{"formula": "W2TaSi6", "sg": "C2/m", "case": "(100)-oriented surface, 15.8 Å film", "xc": "r2SCAN+SOC", "work function [eV]": 4.4}